Simulation summary

With DFT (PBEsol), we obtain for La6CN2 [P-1] a volume of 25.6 A^3/atom.
With DFT (PBEsol), we obtain for a (10-10) film of CoPt2O6 (about 13 Å thick (on the ordered crystal's own axes), with S for the outermost O) a largest on-site spin moment of 2.572 μ_B.
With r2SCAN+SOC, we obtain for calcium at the lanthanum position (next to 4 Pd and 8 Si) in La2PdSi3 [Fmmm] (1 of 8 replaced) a DOS within ~0.4 eV of E_F of 0.398 states/eV per atom.
Experiment gives Ca2SiO4 (β (larnite), P21/c) a formation enthalpy of -2255 kJ/mol (298.15 K). Calculations on Ca2SiO4 [C2/c] with WC (remark: doubtful: it includes the strain energy of another functional's geometry) yield a ΔH_f of -3.10 eV/atom.
Calculations on ordered Zr2Ge0.5Si0.5 [P4/mcc] with hybrid DFT (HSE06) yield a DOS within ~0.4 eV of E_F of 0.392 states/eV per atom.
With DFT (r2SCAN), we obtain for SnGe6 [R-3m] a lattice constant a of 4.109 Å and a lattice parameter c of 70.55 Å.
Calculations on NbWPd2Si2 [P21/m] with DFT (r2SCAN) yield a volume of 14.7 A^3/atom.
Calculations on a neutral hydrogen interstitial defect in V3C2 [R-3c] (supercell of 40 atoms, under vanadium-rich conditions) with DFT (LDA) (remark: doubtful: it includes the strain energy of another functional's geometry) yield a defect formation energy of -0.70 eV.
Calculations on the (010) surface of ScBi2S4Cl [C2/m] (5.9 Å thick film) with DFT (PBEsol) yield an ionization potential (IP) of 5.48 eV.
Calculations on palladium at the rhodium position (site 1 of 2) in RuRh4Pt7 [P-3m1] (6.25% Pd-doped) with DFT (r2SCAN) yield a lattice constant a of 2.749 Å, a lattice parameter c of 26.87 Å, an average distance from the impurity site to the 12 nearest atoms of 2.756 Å and a ΔV_atom/V_atom of 0.187 %.
With r2SCAN+rVV10, we obtain for iron at the chromium position in Cr6AlP [Pm-3] (1 of 24 replaced) a ΔE_sub of 0.75 eV.
With DFT (PBEsol), we obtain for gallium at the mercury position in ordered Mg0.75Hg0.25Te [P-43m] (1 of 4 replaced) a calculated largest energy gap near the Fermi level of 0.978 eV and a calculated energy separation between the highest filled and lowest empty states of 0.000 eV.